Calculated properties

MS-B86bl gives MgRu2CoC in P4/mmm a ΔH_f of 0.1 eV per atom. DFT (r2SCAN) predicts that KVCl6 in F-43m ([111] axis strained by +2%, remaining dimensions unchanged) (remark: doubtful) has an orientationally averaged effective hole mass (harmonic average) of 1.681 m₀. DFT-PBEsol gives K5PdAgO2 in P4/mmm (+1% uniaxial strain along [001]) a mean atomic volume of 29 A^3/atom. DFT (r2SCAN) gives Tl2InBi3 in P4/mmm a cell parameter a of 3.978 Å, a c lattice constant of 11.95 Å, a calculated density of 10.11 g cm⁻³ and a mean nearest-neighbour distance of 3.325 Å. DFT (r2SCAN) gives Au8Ag in I4/mmm ([110] axis strained by +1%, remaining dimensions unchanged) (remark: doubtful: the k-mesh, or the interpolation on it, may be too coarse) a ΔE vs. the undeformed cell of 1.093 meV/atom and a uniaxial stress (+ tensile, − compressive) of 1.954 GPa. PBEsol+DMFT gives MgMoF6 in P-31c a long-time d-shell moment in the paramagnet (maximum over sites) of 1.869 μ_B and a maximum equal-time d-shell moment of 2.089 μ_B. DFT (r2SCAN) predicts that Ti8MoWCo6 in I4/mmm (lattice parameters set to Ti8MoWRh6 values) has a density of states N(E) averaged over approximately E_F ± 0.4 eV of 0.728 states/eV per atom, a spin polarisation of the electronic states near the Fermi level of 29.86 % and a largest local magnetic moment (spin contribution) of 1.558 μ_B. rev-vdW-DF2 predicts that Hf2PtS2Se4 in Cm (uniaxial [001] strain of +2%) has a mean atomic volume of 23 A^3/atom. MACE-MPA-0 (machine-learned potential) predicts that InTe2 in P-3m1 (+0.5% isotropic strain within the (10-10) plane) (remark: doubtful: this method may have relaxed the cell to another structure than the given one) has a ΔE vs. the undeformed cell of -2.259 meV/atom and a half-trace of the in-plane stress tensor (compression negative) of -0.341 GPa. hybrid DFT (HSE06) predicts that β-zinc pyrovanadate has a smallest first-neighbour distance of oxygen of 1.674 Å and a longest O–X distance (X = first-shell neighbor) of 1.745 Å. DFT (r2SCAN) gives YCuS2 in C2/m (remark: doubtful) an effective mass of electrons of 0.86 m₀. DFT-PBEsol predicts that Mg4ZnGa in P4/mmm (uniaxial [100] strain of -1.5%) has a mean atomic volume of 20 A^3/atom. DFT (r2SCAN) gives NaLiRaSnSe4 in I-4 a ΔH_f of -1.3 eV per atom. mBEEF gives AgPtIn3 in P2/m a density of states N(E) averaged over approximately E_F ± 0.2 eV of 0.245 states/eV per atom. hybrid DFT (HSE06) gives ScGeIO6 in P312 (on the lattice of ScPbIO6) an absorption edge at α = 10 μm⁻¹ of 3.909 eV, an optical reflectivity at a wavelength of 589 nm of 12.97 %, a refractive index at a wavelength of 589 nm of 2.126, an Im(ñ) at 589 nm of 0.000, a refractive index at a wavelength of 193 nm of 2.170 and an Im(ñ) at 193 nm of 1.014. DFT-PBEsol predicts that YCoZn4 in F-43m has an absorption edge at α = 10 μm⁻¹ of 0.904 eV, an optical reflectivity at a wavelength of 589 nm of 64.18 %, a refractive index at a wavelength of 589 nm of 4.718, an Im(ñ) at 589 nm of 4.471, a refractive index at a wavelength of 193 nm of 1.380 and an Im(ñ) at 193 nm of 1.872.